At the DFT (PBEsol) level, MoRuNi (P21/m) shows a bulk modulus of 286 GPa.
According to r2SCAN meta-GGA, CuInTe₂ (R3m, no. 160) has a computed band gap of 0.00 eV. Experiment gives CuInTe2 (chalcopyrite, I-42d) a band gap of 0.95 eV (298 K).
At the PET-OMAD-S (machine-learned potential) level, a neutral missing hafnium atom in Hf₂NbC₃ (P-3m1, no. 164) (24-atom cell, chemical potentials of the pure elements) shows a formation energy of 8.20 eV.
At the HSE06 hybrid DFT level, Gd substituting for W in hexagonal WSi2 (P6222) (1 in 9) (remark: doubtful) shows a net spin moment of the cell of 7.253 μB and a largest spin moment on one atom of 7.001 μB.
According to HSE12s+SOC, the (110) Rb₂HgO₂ surface (I4/mmm, no. 139) (t_film = 11.6 Å) has a computed smallest direct gap of 3.687 eV.
According to sX-LDA, the (010) HPbOI surface (Pnma, no. 62) (t_film = 6.3 Å) has an electron affinity of 2.61 eV.
At the HSE06 hybrid DFT level, Ga₃Al₂N₄P (Cm, no. 8) shows a computed widest gap near the Fermi level of 1.256 eV and a computed gap between filled and empty levels of 1.256 eV.
At the HISS level, the (11-20) surface of CdGa2HfO6 (P-3m1) (3.4 Å film) shows an ionization energy of 8.24 eV.
At the r2SCAN meta-GGA level, the (11-20) GaBN₂ surface (P3m1, no. 156) (t_film = 5.7 Å) shows a computed band gap of 2.25 eV.
At the DFT-LDA level, ScPd₄As₂ (P4₂/mnm, no. 136) shows a computed band gap of 0.00 eV.
According to r2SCAN meta-GGA, Ga substituting for Si (3-fold site) in La2CuSi2 (C2/m) (1 in 12) has a lattice constant a of 11.22 Å, a lattice constant b of 4.290 Å, a lattice constant c of 10.88 Å, a mean distance from the doped site to its 3 nearest neighbours of 2.487 Å and a change in volume per atom of 0.765 %.
At the HSE06 hybrid DFT level, bismuth incorporated on the tin sublattice in SnSbAs₂ (R3m, no. 160) (14.3% Bi doping) shows a density of states within about 0.4 eV of the Fermi level of 0.339 states/eV per atom.